Compound & Space group & Case & Functional & Remark & Result \\
\hline
Mo4Se3Te5 & Pm & at 2 GPa & r²SCAN+D3(BJ) & - & longest Se bond length in the first coordination shell 2.660 Å; volume strain εV -4.286 % \\
ZrW3Se8 & Pmm2 & -1% uniaxial strain along [001] & PBE+D3(BJ) & - & longest Se bond length in the first coordination shell 2.669 Å; average transverse strain 0.182 % \\
antimony(III) selenide & Pnma & +3% uniaxial strain along [010] & PBE+D3(BJ) & - & longest Se bond length in the first coordination shell 2.808 Å; average transverse strain -1.018 % \\
HfZrTi2Se8 & Pmm2 & -1% biaxial strain in the (001) plane & DFT (PBEsol) & - & longest Se bond length in the first coordination shell 2.704 Å; strain perpendicular to the (001) plane 0.574 % \\
Ba2YInSe5 & Cmc21 & +1.5% biaxial strain in the (001) plane & DFT (r2SCAN) & - & longest Se bond length in the first coordination shell 2.973 Å; strain perpendicular to the (001) plane -1.431 % \\
Al2In2S3Se & Pm & -0.75% biaxial strain in the (010) plane & DFT (PBEsol) & - & longest Se bond length in the first coordination shell 2.678 Å; strain perpendicular to the (010) plane 0.338 % \\
ordered HgSe0.25Te0.75 & P-43m & -2.4% uniaxial strain along [111] & DFT (PBE) & doubtful & longest Se bond length in the first coordination shell 2.770 Å \\
ordered InSe0.5S0.5 & Pmn2_1 & - & DFT (r2SCAN) & - & longest Se bond length in the first coordination shell 2.670 Å \\
Zn2Mg2SeTe3 & Pm & +3% biaxial strain in the (001) plane & DFT (PBEsol) & - & longest Se bond length in the first coordination shell 2.630 Å; strain perpendicular to the (001) plane -2.089 % \\
GeSc2SeTe3 & Imm2 & - & DFT (PBE) & - & longest Se bond length in the first coordination shell 2.907 Å \\
SnSSe & Cc & -0.8% uniaxial strain along [010] & DFT (r2SCAN) & - & longest Se bond length in the first coordination shell 2.542 Å; average transverse strain 0.164 % \\
Pd2Se3S & P21 & -0.75% biaxial strain in the (001) plane & rev-vdW-DF2 & - & longest Se bond length in the first coordination shell 2.486 Å; strain perpendicular to the (001) plane 1.781 % \\